Computed values

crystal & space group & functional & result \\
\hline
SnGeSe2 & P21/m, no. 11 & r2SCAN+rVV10 & interband contribution to ε_2 at 0.5 eV 5.9; interband contribution to ε_2 at 0.75 eV 10; interband contribution to ε_2 at 1 eV 16; interband contribution to ε_2 at 1.25 eV 24; interband contribution to ε_2 at 1.5 eV 31; interband contribution to ε_2 at 2 eV 42 \\
Ag5Ba6Ge & Immm, no. 71 & DFT (r2SCAN) & interband contribution to ε_2 at 0.5 eV 35; interband contribution to ε_2 at 0.75 eV 26; interband contribution to ε_2 at 1 eV 27; interband contribution to ε_2 at 1.25 eV 16; interband contribution to ε_2 at 1.5 eV 11; interband contribution to ε_2 at 2 eV 7.2 \\
Zn3Pt4MgBa2 & P-4m2, no. 115 & DFT (r2SCAN) & interband contribution to ε_2 at 0.5 eV 49; interband contribution to ε_2 at 0.75 eV 44; interband contribution to ε_2 at 1 eV 37; interband contribution to ε_2 at 1.25 eV 29; interband contribution to ε_2 at 1.5 eV 22; interband contribution to ε_2 at 2 eV 15 \\
TlPr & Pm-3m, no. 221 & DFT (r2SCAN) & interband contribution to ε_2 at 0.5 eV 23; interband contribution to ε_2 at 0.75 eV 36; interband contribution to ε_2 at 1 eV 50; interband contribution to ε_2 at 1.25 eV 45; interband contribution to ε_2 at 1.5 eV 34; interband contribution to ε_2 at 2 eV 25 \\
Ta2ZnAl & Amm2 & DFT (r2SCAN) & interband contribution to ε_2 at 3 eV 16; interband contribution to ε_2 at 5 eV 12 \\
Sc4NCl5 & C2/m, no. 12 & DFT (r2SCAN) & interband contribution to ε_2 at 3 eV 3.3; interband contribution to ε_2 at 5 eV 0.93 \\
NiSrGe & C2/m, no. 12 & DFT (r2SCAN) & interband contribution to ε_2 at 3 eV 7.4; interband contribution to ε_2 at 5 eV 5.1 \\
AuY6Se2S3 & C2/m, no. 12 & DFT (r2SCAN) & interband contribution to ε_2 at 0.5 eV 37; interband contribution to ε_2 at 0.75 eV 36; interband contribution to ε_2 at 1 eV 34; interband contribution to ε_2 at 1.25 eV 28; interband contribution to ε_2 at 1.5 eV 19; interband contribution to ε_2 at 2 eV 10 \\
Pt6GaSi & I-42m & DFT (r2SCAN) & interband contribution to ε_2 at 3 eV 16; interband contribution to ε_2 at 5 eV 8.6 \\
Bi2RbF8 & C2/m, no. 12 & DFT (r2SCAN) & interband contribution to ε_2 at 0.5 eV 5.6; interband contribution to ε_2 at 0.75 eV 0.64; interband contribution to ε_2 at 1 eV 0.11; interband contribution to ε_2 at 1.25 eV 0.01; interband contribution to ε_2 at 1.5 eV 0.00; interband contribution to ε_2 at 2 eV 0.35 \\
SnInPt2Ba & P4/nmm, no. 129 & DFT (r2SCAN) & interband contribution to ε_2 at 0.5 eV 56; interband contribution to ε_2 at 0.75 eV 41; interband contribution to ε_2 at 1 eV 41; interband contribution to ε_2 at 1.25 eV 36; interband contribution to ε_2 at 1.5 eV 24; interband contribution to ε_2 at 2 eV 12 \\
SnPtEr & P-62m, no. 189 & DFT (r2SCAN) & interband contribution to ε_2 at 3 eV 17; interband contribution to ε_2 at 5 eV 8.3 \\
In2Ni8As & P4/mmm, no. 123 & DFT (r2SCAN) & interband contribution to ε_2 at 0.5 eV 64; interband contribution to ε_2 at 0.75 eV 83; interband contribution to ε_2 at 1 eV 70; interband contribution to ε_2 at 1.25 eV 48; interband contribution to ε_2 at 1.5 eV 31; interband contribution to ε_2 at 2 eV 16 \\
Mn & P4132, no. 213 & DFT (r2SCAN) & interband contribution to ε_2 at 0.5 eV 61; interband contribution to ε_2 at 0.75 eV 49; interband contribution to ε_2 at 1 eV 40; interband contribution to ε_2 at 1.25 eV 33; interband contribution to ε_2 at 1.5 eV 29; interband contribution to ε_2 at 2 eV 23 \\
Sc6AsS5 & C2/m & DFT (r2SCAN) & interband contribution to ε_2 at 0.5 eV 13; interband contribution to ε_2 at 0.75 eV 3.9; interband contribution to ε_2 at 1 eV 2.2; interband contribution to ε_2 at 1.25 eV 1.7; interband contribution to ε_2 at 1.5 eV 1.6; interband contribution to ε_2 at 2 eV 1.9 \\
InZn2Ba2 & C2/m, no. 12 & DFT (r2SCAN) & interband contribution to ε_2 at 0.5 eV 51; interband contribution to ε_2 at 0.75 eV 35; interband contribution to ε_2 at 1 eV 27; interband contribution to ε_2 at 1.25 eV 23; interband contribution to ε_2 at 1.5 eV 20; interband contribution to ε_2 at 2 eV 17 \\
La5Pt2As & I4/mcm & DFT (r2SCAN) & interband contribution to ε_2 at 0.5 eV 90; interband contribution to ε_2 at 0.75 eV 56; interband contribution to ε_2 at 1 eV 42; interband contribution to ε_2 at 1.25 eV 31; interband contribution to ε_2 at 1.5 eV 21; interband contribution to ε_2 at 2 eV 12 \\
SnGa6Mg & P4/mmm, no. 123 & DFT (r2SCAN) & interband contribution to ε_2 at 3 eV 6.2; interband contribution to ε_2 at 5 eV 1.3 \\
Ti2FeCo3 & P-3m1 & DFT (r2SCAN) & interband contribution to ε_2 at 3 eV 27; interband contribution to ε_2 at 5 eV 8.1 \\
SnPt2Mg8 & C2/m, no. 12 & DFT (r2SCAN) & interband contribution to ε_2 at 0.5 eV 75; interband contribution to ε_2 at 0.75 eV 52; interband contribution to ε_2 at 1 eV 39; interband contribution to ε_2 at 1.25 eV 32; interband contribution to ε_2 at 1.5 eV 27; interband contribution to ε_2 at 2 eV 21 \\
Ru4ThY3 & R-3m, no. 166 & DFT (r2SCAN) & interband contribution to ε_2 at 0.5 eV 72; interband contribution to ε_2 at 0.75 eV 72; interband contribution to ε_2 at 1 eV 39; interband contribution to ε_2 at 1.25 eV 26; interband contribution to ε_2 at 1.5 eV 18; interband contribution to ε_2 at 2 eV 15 \\
GaPtPd2 & P4/mbm, no. 127 & DFT (r2SCAN) & interband contribution to ε_2 at 3 eV 14; interband contribution to ε_2 at 5 eV 6.7 \\
AuPdYLa & F-43m, no. 216 & DFT (r2SCAN) & interband contribution to ε_2 at 3 eV 7.7; interband contribution to ε_2 at 5 eV 10 \\
Ru5CoV4 & P4/mmm, no. 123 & DFT (r2SCAN) & interband contribution to ε_2 at 3 eV 34; interband contribution to ε_2 at 5 eV 11 \\